- O2 adsorbed on Ru(0001) precovered with 2.9 CH2CHCH2 per nm², 1.02 nm² cell: optB88-vdW//rev-vdW-DF2 (remark: the same calculation in rev-vdW-DF2 missed its lab check on clean surfaces; an adsorbed state may be short-lived) adsorption energy ΔE_ads (exothermic negative) -2.45 eV
- AlCl3 on Al/Ni-terminated NiAl(110) with 1.2 iPr-dad nm⁻² preadsorbed, 1.64 nm² cell, iPr-dad: 1,4-diisopropyl-1,4-diazabutadiene: optB88-vdW//rev-vdW-DF2 (remark: the same calculation in rev-vdW-DF2 missed its lab check on clean surfaces) adsorption energy ΔE_ads (exothermic negative) -2.21 eV
- SiMe4 adsorbed on bare hexagonal La2O3(0001), coverage 0.83 per nm², intact: RPBE-D3//r²SCAN+rVV10 (remark: not checked against measurements) adsorbate binding energy Eb (more negative = stronger binding) -0.43 eV
- TiI4 precursor or reactant on an unpassivated monoclinic HfO2(-111) surface, intact molecule, surface coverage 0.76 nm^-2: ωB97M-V//r²SCAN+rVV10 (remark: not checked against measurements; at best metastable, as a reacted form is lower in r2SCAN+rVV10) adsorbate binding energy Eb (more negative = stronger binding) -3.67 eV
- CH3 adsorbed on Ir(111) with an O precoverage of 9.7 nm⁻², in-plane cell area 1.03 nm²: RPBE//rev-vdW-DF2 (remark: the same calculation in rev-vdW-DF2 missed its lab check on clean surfaces; the layer rearranges into a higher form than its reference, and a lower one may exist; the search may have missed a lower arrangement of the layer) adsorption energy ΔE_ads (exothermic negative) -1.23 eV, shift in adsorption energy vs. the clean surface (positive if weaker) 0.46 eV
- CH3Cl* on Al/Ru-terminated RuAl(110): optB88-vdW//rev-vdW-DF2 (remark: the same calculation in rev-vdW-DF2 missed its lab check) adsorption energy ΔE_ads (exothermic negative) -0.70 eV, formation energy w.r.t. CH4(g) + HCl(g) + H2(g) 0.13 eV
- SiH3(NMe2) adsorbed on AlN(10-10), with one F on each top Al and one H on each top N, intact molecule, surface coverage 1.08 nm^-2: rev-vdW-DF2//r²SCAN+rVV10 (remark: not checked against measurements) adsorbate binding energy Eb (more negative = stronger binding) -0.46 eV
- N2H4 adsorbed on Mo(110) already carrying 1.8 CH2CHCHCH2 adsorbates per square nanometre, in-plane cell area 1.12 nm²: optB88-vdW//rev-vdW-DF2 (remark: the same calculation in rev-vdW-DF2 missed its lab check on clean surfaces; the layer has a lower arrangement that the search missed) adsorption energy ΔE_ads (exothermic negative) -1.38 eV, shift in adsorption energy vs. the clean surface (positive if weaker) 0.33 eV
- ZnEt2 adsorbed on bare amorphous Al2O3, intact molecule, surface coverage 0.90 nm^-2: HSE06-D3//r²SCAN+rVV10 (remark: not checked against measurements; one small patch, and a learned potential made the glass; at best metastable, as a reacted form is lower in r2SCAN+rVV10; a bond of the surface opens) adsorbate binding energy Eb (more negative = stronger binding) -1.52 eV
- SiMe3Cl adsorbed on GaAs(110), with one OH on each top Ga and one H on each top As, intact molecule, surface coverage 0.74 nm^-2: r²SCAN+rVV10 (remark: not checked against measurements; the surface is metastable, as it has a lower form; at best metastable, as a reacted form is lower in r2SCAN+rVV10) adsorbate binding energy Eb (more negative = stronger binding) -0.52 eV
- acetylacetone (enol) adsorbed on hydroxylated monoclinic ZrO2(-111), with 2.3 terminal OH, 2.3 bridging OH and 2.3 H2O per nm², intact molecule, surface coverage 0.75 nm^-2: r²SCAN+rVV10 (remark: not checked against measurements; at best metastable, as a reacted form is lower in r2SCAN+rVV10) adsorbate binding energy Eb (more negative = stronger binding) -1.25 eV
- WOF4 adsorbed on the O-precovered (12.9 nm⁻²), Si-terminated (112) surface of tetragonal WSi2, in-plane cell area 1.24 nm²: r²SCAN+rVV10//rev-vdW-DF2 (remark: the same calculation in rev-vdW-DF2 missed its lab check on clean surfaces; the surface itself rearranges; it may split as it lands; may include a further rebuilding of the surface) adsorption energy ΔE_ads (exothermic negative) -0.79 eV, shift in adsorption energy vs. the clean surface (positive if weaker) -0.16 eV
- SiH3(NMe2) adsorbed on Si(111), with one OH on each top Si atom, intact molecule, surface coverage 0.87 nm^-2: HSE06-D3//r²SCAN+rVV10 (remark: not checked against measurements; an idealized termination) adsorbate binding energy Eb (more negative = stronger binding) -0.58 eV
- SiH4 adsorbed on Si-terminated IrSi(011) (axes b < a < c) precovered with 2.5 CH2CHCH2 per nm², 1.57 nm² cell: rev-vdW-DF2 (remark: this method missed its lab check on clean surfaces) adsorption energy ΔE_ads (exothermic negative) -0.24 eV
- SiCl4 adsorbed on Si-terminated tetragonal MoSi2(112) precovered with 8.1 Cl per nm², 1.24 nm² cell: rev-vdW-DF2 (remark: this method missed its lab check on clean surfaces; the surface itself rearranges; the layer has a lower arrangement that the search missed; may include a further rebuilding of the surface) adsorption energy ΔE_ads (exothermic negative) -0.36 eV, shift in adsorption energy vs. the clean surface (positive if weaker) 0.05 eV
- TaCl5 adsorbed on hydroxylated wurtzite ZnO(10-10), with 3.0 terminal OH, 3.0 bridging OH and 3.0 H2O per nm², coverage 0.75 per nm², intact: RPBE-D3//r²SCAN+rVV10 (remark: not checked against measurements; a bond of the surface opens) adsorbate binding energy Eb (more negative = stronger binding) -2.16 eV
- SiH(NMe2)3 adsorbed on bare β-Si3N4(0001), intact molecule, surface coverage 0.67 nm^-2: RPBE-D3//r²SCAN+rVV10 (remark: not checked against measurements; the surface is metastable, as it has a lower form; at best metastable, as a reacted form is lower in r2SCAN+rVV10) adsorbate binding energy Eb (more negative = stronger binding) -2.86 eV
- AlH3(N(CH3)3) adsorbed on Rh(111) precovered with 11.9 Al per nm², 1.01 nm² cell: optB88-vdW//rev-vdW-DF2 (remark: the same calculation in rev-vdW-DF2 missed its lab check on clean surfaces; the search may have missed a lower arrangement of the layer) adsorption energy ΔE_ads (exothermic negative) -1.66 eV
- CH3CHNCH3 adsorbed on Al/Cu-terminated η2-CuAl(001) (axes b < c < a): optB88-vdW//rev-vdW-DF2 (remark: the same calculation in rev-vdW-DF2 missed its lab check) adsorption energy ΔE_ads (exothermic negative) -1.96 eV, formation energy w.r.t. CH4(g) + NH3(g) + H2(g) 1.45 eV
- Hf(MeCp)2Me(OMe) adsorbed on bare W(110), intact molecule, surface coverage 0.67 nm^-2: r²SCAN+rVV10 (remark: this method missed its lab check; partly dissociated, with a bond stretched by over 18%) adsorbate binding energy Eb (more negative = stronger binding) -3.97 eV
- Co(iPr-dad)2 adsorbed on Co/Si-terminated CoSi(100) precovered with 3.8 I per nm², 1.56 nm² cell, iPr-dad: 1,4-diisopropyl-1,4-diazabutadiene: optB88-vdW//rev-vdW-DF2 (remark: the same calculation in rev-vdW-DF2 missed its lab check on clean surfaces; the search may have missed a lower arrangement of the layer) adsorption energy ΔE_ads (exothermic negative) -2.69 eV
- Ni(dmap)2 adsorbed on Ni/Si-terminated NiSi(111) precovered with 2.6 H per nm², 1.54 nm² cell, dmap: 1-dimethylamino-2-propoxide: r²SCAN+rVV10//rev-vdW-DF2 (remark: the same calculation in rev-vdW-DF2 missed its lab check on clean surfaces) adsorption energy ΔE_ads (exothermic negative) -4.28 eV
- O2 adsorbed on the clean Re(0001) surface, intact molecule, surface coverage 0.95 nm^-2: r²SCAN+rVV10 (remark: this method missed its lab check; at best metastable, as a reacted form is lower in r2SCAN+rVV10) adsorbate binding energy Eb (more negative = stronger binding) -1.07 eV
- BF3 adsorbed on bare bixbyite In2O3(111), coverage 0.56 per nm², intact: r²SCAN+rVV10 (remark: not checked against measurements) adsorbate binding energy Eb (more negative = stronger binding) -2.08 eV